Computed values

Compound  Space group  Case  Method  Electronic density of states near the Fermi level (within about 0.2 eV) [states/eV per atom]
YScPb  I4/mmm  (100) surface, d_slab = 9.0 Å  r2SCAN  1.288
TiSi  -  (010) film, about 8 Å thick, with Ta for the outermost Ti  PBEsol  0.687